r2SCAN run on Ta (Im-3m), Br migration by the interstitial mechanism, at the highest saddle for diffusion in three dimensions, Br next to 8 Ta (remark: rough, from a coarse k-mesh) finished: V_rel = 27.0 Å³
r2SCAN+rVV10//rev-vdW-DF2 run on reaction [CH3][N]1[SiH]2[N]([CH3])[C]12[CH3]* → [CH3][N]1[Si]2[N]([CH3])[C]12[CH3]* + H* on Ni(111) (remark: not checked against measurements) finished: reaction energy with each species adsorbed separately = -0.25 eV
PBE0-D3(BJ)/SMD//B3LYP-D4 with 12 explicit outer waters run on reaction [TaO(C2H4NO2)2(OH)(H2O)](aq) ⇌ [TaO(C2H4NO2)2(OH)2]⁻(aq) + H⁺(aq), ligand, in any protonation state: glycinate (remark: the same calculation in ωB97M-V/SMD missed its lab check; the method's mean absolute error on like measurements is 2.2 log units) finished: ionisation constant pKa at 25 °C = 6.2
optB86b-vdW run on parallel bilayer of boron phosphide sliding from Ab Bc to Ab Ca stacking, site order: bottom to top, uppercase = anion (remark: not checked against measurements; this method probably binds layers somewhat too strongly) finished: interlayer binding energy per unit area = 22.15 meV/Å^2, activation energy for interlayer sliding = 10.70 meV per unit cell, area-normalised energy barrier to interlayer sliding = 1.198 meV/Å^2
PBEsol run on cubic Co (Fm-3m), adsorbed Cl* on the (111) facet, Cl in a mid-terrace fcc site on unreconstructed vicinal (332), coordinated to 3 terrace Co, close-packed B-type steps (triangular microfacet), terrace width 11.3 Å, one Cl per 7.3 Å of step (remark: converged only to about 0.04 eV) finished: change in work function (Φ − Φ_clean) = -0.13 eV
transition-state theory on PBEsol with r2SCAN+rVV10's prefactor run on a single Cu adatom on Al(111) with Cu in a quarter of its top layer (remark: not checked against measurements; the adatom is partly embedded, or the surface buckles under it; the added element's arrangement is assumed) finished: hopping rate per path in the easiest direction at 25 °C = 0.00085 s⁻¹, hopping rate per path in the easiest direction at 100 °C = 1.2 s⁻¹, hopping rate per path in the easiest direction at 250 °C = 4900 s⁻¹, hopping rate per path in the easiest direction at 400 °C = 480000 s⁻¹
HSE06 run on B3 AlSb, I(Sb) (remark: a further charge may be stable) finished: max. stable charge state q = 2 e
RPBE//rev-vdW-DF2 run on the reaction CH3CH2I* → CH2CH2I* + H* on Ir(111) precovered with 7.8 CO per nm², 1.03 nm² cell (remark: not checked against measurements; the layer rearranges into a higher form than its reference, and a lower one may exist) finished: reaction energy with each species adsorbed separately = 1.42 eV